Simulation summary

At the r2SCAN level, Pt₇Sn₈TcS₈ in P1, no. 1 shows a density of 9.41 g/cm³, an energy above competing phases of 70 meV/atom and a cohesive energy of 4.57 eV/atom.

According to r2SCAN, Co₃Ir₇ in C2/m, no. 12 has a largest atomic moment of 1.97 μB, a magnetisation of 0.00 T, a size of the spin polarisation at Fermi level of 0.00 % and a lead of parallel spins over the best other order of -44 meV per magnetic atom.

In experiments on CdSe (P63mc), the density is 5.66 g/cm³ (cadmoselite, wurtzite type, X-ray density) and the cohesive energy is 484 kJ/mol (heats of formation). According to r2SCAN+rVV10, wurtzite CdSe in P63mc has a density of 5.59 g/cm³, an energy above competing phases of -376 meV/atom and a cohesive energy of 2.74 eV/atom.

According to r2SCAN, Co₄Ni₃ in R-3m, no. 166 has a magnetic moment of 1.33 μB/atom.

According to r2SCAN, CALGO in I4mm, no. 107 has a bulk modulus of 179 GPa.

At the r2SCAN+rVV10 level, Sb4O5Br2 in P21/c shows a depth of the self-trapped hole's level of 0.83 eV and a hole self-trapping energy of 0.072 eV.

At the r2SCAN level, a neutral lanthanum-site vacancy (VLa) in BaLaMgRuO₆ in I-4, no. 82 shows a change of the net moment by a vacancy of 0.52 μB.

At the r2SCAN level, Ti3N2 in C2/m shows a magnetic moment of 0.00 μB/atom.